Task: estimate the DFT-PBE result for a neutral K self-interstitial in K4I3Cl (No. 221) (32-atom cell, μi = μi(pure element)) (remark: doubtful).
Answer: E_f 1.25 eV

Task: estimate the SevenNet-0+D3(BJ) (machine-learned potential) result for neutral antisite Sb on the I sublattice (site 2 of 2) in Sb2SSeI2 (No. 31) (24-atom cell, μi = μi(pure element)).
Answer: E_f 1.86 eV